With r2SCAN on r2SCAN+rVV10 geometries, we obtain for a surface Ti atom (bonded to 3 O and 3 N, and to C of the adsorbate; 0.9 Å below the adsorbate-free surface's top heavy atom) beside intact adsorbed CF2 on TiN(111), with a full layer of O in the places of the next N, and H on one O in three (coverage 1.08 per nm²) (remark: an idealized termination; at best metastable, as a reacted form is lower) a Ti Bader charge (ground state) of 1.90 e and a Q_Bader of Ti (final state, incl. core-hole charge) of 1.52 e.
With r2SCAN on r2SCAN+rVV10 geometries, we obtain for a surface Ti atom (bonded to 5 O and H; 1.7 Å below the adsorbate-free surface's top heavy atom) beside intact adsorbed SiH2Cl2 on hydroxylated anatase TiO2(001), with 4.7 terminal OH per nm² (coverage 0.78 per nm²) (remark: the real surface's full reconstruction is left out; partly dissociated, with a bond stretched by over 18%) a Ti Bader charge (ground state) of 2.29 e and a Q_Bader of Ti (final state, incl. core-hole charge) of 2.07 e.